Computed values

Task: estimate the transition-state theory on r²SCAN+rVV10 (no better than guessing on published processes) result for the initial uptake of WF6 after the inhibitor acetic acid (100 Pa; a full layer wherever it stays) on adsorbate-free TiN(100) paired with non-crystalline Al₂O₃ bearing 7.2 OH per square nanometre (partial pressure of the precursor: 10 Pa) (remark: this method missed its lab check on sticking probabilities; first steps on ideal surfaces, not a film's selectivity; one patch of a glass that a learned potential made; the limits are for a further step that takes 1 s or no time; the slab has a lower form; this approach missed its lab check on selectivity; uptake on TiN(100) is rough).
Answer: lower limit of log10 of the uptake rate on TiN(100) over that on Al2O3 (250 °C) 3.6 and upper limit of log10 of the uptake rate on TiN(100) over that on Al2O3 (250 °C) 17.0